Simulation summary

## tetragonal zirconium niobium nitride ZrNb2N [#129]
DFT-r2SCAN results
lattice constant a: 3.313 Å
lattice constant c: 11.21 Å
density: 7.857 g/cm³
mean distance to the nearest neighbour: 2.321 Å

## monoclinic BiSbSTeSe [#8], +2% isotropic strain within the (100) plane
r2SCAN+D3(BJ) results
lattice constant a: 19.62 Å
lattice constant b: 4.198 Å
lattice constant c: 7.314 Å
density: 6.311 g/cm³
mean distance to the nearest neighbour: 2.795 Å
shortest distance from Se to its first shell of neighbours: 2.671 Å

## orthorhombic magnesium zinc oxide Mg3ZnO4 [#47], at 4 gigapascals
DFT-r2SCAN results
lattice constant a: 2.963 Å
lattice constant b: 4.183 Å
lattice constant c: 5.919 Å
density: 4.578 g/cm³
mean distance to the nearest neighbour: 2.082 Å
shortest distance from Mg to its first shell of neighbours: 2.067 Å

## cubic Sc2NiAg intermetallic [#225]
DFT-r2SCAN results
lattice constant a: 6.576 Å
density: 5.990 g/cm³
mean distance to the nearest neighbour: 2.848 Å

## rhombohedral TiSi3C4 [#160]
DFT-r2SCAN results
lattice constant a: 3.128 Å
lattice constant c: 31.18 Å
density: 3.397 g/cm³
mean distance to the nearest neighbour: 1.904 Å
shortest distance from Ti to its first shell of neighbours: 1.982 Å
longest distance from Ti to its first shell of neighbours: 2.080 Å

## V2Ru3Zn [P4/mmm]
DFT-r2SCAN results
lattice constant a: 2.991 Å
lattice constant c: 8.963 Å
density: 9.745 g/cm³
mean distance to the nearest neighbour: 2.543 Å
shortest distance from Zn to its first shell of neighbours: 2.648 Å
longest distance from Zn to its first shell of neighbours: 2.991 Å

## chalcopyrite AgAlS2 [I-42d]
DFT-r2SCAN results
lattice constant a: 5.730 Å
lattice constant c: 10.35 Å
density: 3.891 g/cm³
mean distance to the nearest neighbour: 2.336 Å
experimental value: a = 5.72, c = 10.13 Å (chalcopyrite), density = 3.94 g/cm³ (chalcopyrite)

## hexagonal sodium selenide NaSe [#194]
DFT-r2SCAN results
lattice constant a: 4.652 Å
lattice constant c: 10.76 Å
density: 3.360 g/cm³
mean distance to the nearest neighbour: 2.725 Å
experimental value: a = 4.685, c = 10.53 Å (Li2O2 type, X-ray diffraction), density = 3.35 g/cm³ (Li2O2 type)

## trigonal Al2B2P3As [#156]
DFT-HSE06 results
lattice constant a: 3.533 Å
lattice constant c: 12.09 Å
density: 3.092 g/cm³
mean distance to the nearest neighbour: 2.123 Å

## cubic ZrV4W intermetallic [#216]
DFT-r2SCAN results
lattice constant a: 7.141 Å
density: 8.734 g/cm³
mean distance to the nearest neighbour: 2.666 Å
shortest distance from V to its first shell of neighbours: 2.519 Å
longest distance from V to its first shell of neighbours: 2.530 Å

## tetragonal NbPd2Al intermetallic [#123]
DFT-r2SCAN results
lattice constant a: 2.863 Å
lattice constant c: 7.360 Å
density: 9.159 g/cm³
mean distance to the nearest neighbour: 2.654 Å
shortest distance from Al to its first shell of neighbours: 2.585 Å
longest distance from Al to its first shell of neighbours: 2.863 Å

## NiAuIn [Imma]
DFT-PBEsol results
lattice constant a: 5.513 Å
lattice constant b: 6.576 Å
lattice constant c: 5.947 Å
density: 11.41 g/cm³
mean distance to the nearest neighbour: 2.610 Å

## monoclinic Pt3TeS5 [#8], -1.5% [010] uniaxial strain
r2SCAN+D3(BJ) results
lattice constant a: 12.36 Å
lattice constant b: 3.573 Å
lattice constant c: 8.223 Å
density: 8.096 g/cm³
mean distance to the nearest neighbour: 2.412 Å
shortest distance from Pt to its first shell of neighbours: 2.365 Å

## orthorhombic ScNiCu intermetallic [#63]
DFT-r2SCAN results
lattice constant a: 3.936 Å
lattice constant b: 8.755 Å
lattice constant c: 5.056 Å
density: 6.375 g/cm³
mean distance to the nearest neighbour: 2.503 Å

## Ag5Al [P4/mmm]
DFT-r2SCAN results
lattice constant a: 2.914 Å
lattice constant c: 11.95 Å
density: 9.268 g/cm³
mean distance to the nearest neighbour: 2.834 Å
shortest distance from Ag to its first shell of neighbours: 2.772 Å
longest distance from Ag to its first shell of neighbours: 2.933 Å

## rhombohedral In2Al5As5Sb2 [#160]
DFT-r2SCAN results
lattice constant a: 4.202 Å
lattice constant c: 72.02 Å
density: 4.445 g/cm³
mean distance to the nearest neighbour: 2.501 Å